DFT results

crystal & space group & system & functional & remark & result \\
\hline
low quartz (SiO₂) & - & gold atom occupying a silicon lattice site, net spin 2 μB at charge +1 and 1 μB at charge 0 & r2SCAN + one-dimensional multiphonon theory with HSE06 coupling & the carrier changes its orbital on the way; one vibration describes it poorly; from an extrapolated curve; such values missed their lab check badly, and real capture can be far faster & hole trapping cross-section at 300 K, direct multiphonon mechanism, trap charge 0 before capture 9e-15 cm² \\
w-AlN & - & calcium atom occupying an aluminum lattice site, net spin 2 μB at charge +1 and 1 μB at charge 0 & r2SCAN + one-dimensional multiphonon theory with HSE06 coupling & such values missed their lab check badly, and real capture can be far faster & hole trapping cross-section at 300 K, direct multiphonon mechanism, trap charge 0 before capture 2.9e-16 cm² \\
β-Si₃N₄ & - & antimony atom occupying a silicon lattice site, net spin 0 μB at charge +1 and 1 μB at charge 0 & r2SCAN + one-dimensional multiphonon theory with HSE06 coupling & one charge is never the lowest (negative U); such values missed their lab check badly, and real capture can be far faster & hole trapping cross-section at 300 K, direct multiphonon mechanism, trap charge 0 before capture 1.5e-19 cm² \\
α-Ge & - & substitutional tantalum, net spin 1 μB at charge 0 and 2 μB at charge -1 & r2SCAN + one-dimensional multiphonon theory with HSE06 coupling & from an extrapolated curve; other routes probably dominate; such values missed their lab check badly, and real capture can be far faster & hole trapping cross-section at 300 K, direct multiphonon mechanism, trap charge -1 before capture 2.2e-20 cm² \\
4H-SiC & - & beryllium atom occupying a carbon lattice site, on the quasi-cubic site of C, net spin 0 μB at charge +2 and 1 μB at charge +1, in a metastable form at charge +1 & DD-r2SCAN + one-dimensional multiphonon theory with HSE06 coupling & it has rearranged away from the named sites; one charge is never the lowest (negative U); from an extrapolated curve; other routes probably dominate; such values missed their lab check badly, and real capture can be far faster & electron capture cross section by direct multiphonon emission at 300 K for the defect in charge state +2 1.2e-22 cm² \\
alpha-Al2O3 & R-3c & S on O's site, net spin 1 μB at charge +3 and 0 μB at charge +2, in a metastable form at charge +3 & DD-r2SCAN + one-dimensional multiphonon theory with HSE06 coupling & one charge is never the lowest (negative U); the repulsion is overstated; depends on where the coupling is taken; such values missed their lab check badly, and real capture can be far faster & hole trapping cross-section at 300 K, direct multiphonon mechanism, trap charge +2 before capture 1.6e-19 cm² \\
wurtzite GaN & P63mc & Sc on Ga's site next to a vacancy of Ga, net spin 2 μB at charge +1 and 3 μB at charge 0 & r2SCAN + one-dimensional multiphonon theory with HSE06 coupling & may be a broken-symmetry spin state; the spin is unsure; the pair isn't bound at some charges; one charge would lose its carrier to a band; other routes probably dominate; such values missed their lab check badly, and real capture can be far faster & hole trapping cross-section at 300 K, direct multiphonon mechanism, trap charge 0 before capture 1.1e-19 cm² \\
monoclinic HfO₂ & P2₁/c & interstitial hydrogen atom neighboring an interstitial fluorine atom, net spin 1 μB at charge +1 and 0 μB at charge 0 & r2SCAN + one-dimensional multiphonon theory with HSE06 coupling & the host also self-traps holes; from an extrapolated curve; near or past the s-wave limit, so it only shows fast capture; such values missed their lab check badly, and real capture can be far faster & hole trapping cross-section at 300 K, direct multiphonon mechanism, trap charge 0 before capture 3.6e-17 cm² \\
diamond cubic Si & - & lattice vacancy neighboring a lattice vacancy, net spin 0 μB at charge 0 and 1 μB at charge -1 & DD-r2SCAN + one-dimensional multiphonon theory with HSE06 coupling & may be a broken-symmetry spin state; the spin is unsure; from an extrapolated curve; other routes probably dominate; such values missed their lab check badly, and real capture can be far faster & hole trapping cross-section at 300 K, direct multiphonon mechanism, trap charge -1 before capture 7e-21 cm² \\
InGaZnO4 & P2/m & Zn on Ga's site next to a vacancy of O, with its cations ordered, on the O site with 2 Ga + 2 Zn neighbours at a mean 1.99 Å, net spin 1 μB at charge 0 and 0 μB at charge -1 & r2SCAN + one-dimensional multiphonon theory with HSE06 coupling & one charge is never the lowest (negative U); one charge would lose its carrier to a band; such values missed their lab check badly, and real capture can be far faster & electron capture cross section by direct multiphonon emission at 300 K for the defect in charge state 0 2.6e-18 cm² \\
HfZrO4 & Pc & Mn on Hf's site, net spin 4 μB at charge -1 and 5 μB at charge -2 & DD-r2SCAN + one-dimensional multiphonon theory with HSE06 coupling & the host also self-traps holes; from an extrapolated curve; other routes probably dominate; depends on where the coupling is taken; such values missed their lab check badly, and real capture can be far faster & hole trapping cross-section at 300 K, direct multiphonon mechanism, trap charge -2 before capture 1.1e-19 cm² \\
monoclinic ZrO2 & P21/c & Si on Zr's site, net spin 0 μB at charge 0 and 1 μB at charge -1, in a metastable form at charge -1 & DD-r2SCAN + one-dimensional multiphonon theory with HSE06 coupling & from an extrapolated curve; near or past the s-wave limit, so it only shows fast capture; such values missed their lab check badly, and real capture can be far faster & electron capture cross section by direct multiphonon emission at 300 K for the defect in charge state 0 3.2e-14 cm² \\
beta-Ga₂O₃ & - & iron atom occupying a gallium lattice site, on the Ga site with 6 O neighbours at a mean 2.00 Å, net spin 4 μB at charge +1 and 5 μB at charge 0 & r2SCAN + one-dimensional multiphonon theory with HSE06 coupling & the spin is unsure; the host also self-traps holes; from an extrapolated curve; such values missed their lab check badly, and real capture can be far faster & hole trapping cross-section at 300 K, direct multiphonon mechanism, trap charge 0 before capture 6.4e-16 cm² \\
zinc blende Si₀.₅Ge₀.₅ & F-43m & platinum atom occupying a silicon lattice site, an ordered alloy, net spin 1 μB at charge +1 and 2 μB at charge 0 & HSE06 + one-dimensional multiphonon theory & the same atoms are lower as another defect; the spin is unsure; from an extrapolated curve; other routes probably dominate; such values missed their lab check badly, and real capture can be far faster & hole trapping cross-section at 300 K, direct multiphonon mechanism, trap charge 0 before capture 9.7e-17 cm²; hole trapping cross-section at 150 K, direct multiphonon mechanism, trap charge 0 before capture 5.2e-18 cm²; hole trapping cross-section at 450 K, direct multiphonon mechanism, trap charge 0 before capture 3.6e-16 cm²; C_p (300 K, direct multiphonon capture, defect charge q = 0 before capture) 1.7e-09 cm³/s; thermal activation energy of σ_p near 300 K, hole capture by the defect in charge state 0 0.10 eV \\
bixbyite In₂O₃ & - & chromium atom occupying an indium lattice site, on the In site with 6 O neighbours at a mean 2.18 Å, net spin 2 μB at charge +1 and 3 μB at charge 0, in a metastable form at charge +1 & DD-r2SCAN + one-dimensional multiphonon theory with HSE06 coupling & other routes probably dominate; depends on where the coupling is taken; such values missed their lab check badly, and real capture can be far faster & electron capture cross section by direct multiphonon emission at 300 K for the defect in charge state +1 1.9e-20 cm² \\